We ran r2SCAN+rVV10 on Ti5Bi [P-62m, hexagonal] and found that its net magnetic moment is 0.01 μB per atom.